Calculated properties

ωB97M-V//ωB97X-D3(BJ) run on I⁻ production by DEA to gas-phase AsI2 with AsI as the neutral fragment (remark: not checked against measurements) finished: thermochemical threshold Eth(0 K) = -1.05 eV
PBE0-D3(BJ)//ωB97X-D3(BJ) run on gas-phase dissociative ionization e⁻ + ScMe → Sc⁺ + CH3 + 2 e⁻ (remark: not checked against measurements) finished: thermochemical threshold Eth(0 K) = 8.68 eV
CCSD(T)//ωB97X-D3(BJ) run on gas-phase dissociative ionization e⁻ + GeH2(NMe2) → GeH(NMe2)⁺ + H + 2 e⁻ (remark: not checked against measurements) finished: thermochemical threshold Eth(0 K) = 9.98 eV
CCSD(T)//ωB97X-D3(BJ) run on gas-phase ion-pair formation e⁻ + pyrrole → C4H4N⁺ (SMILES C1=C[N]C=C1) + H⁻ + e⁻ (remark: not checked against measurements; a ground state's spin is unsure) finished: thermochemical threshold Eth(0 K) = 12.37 eV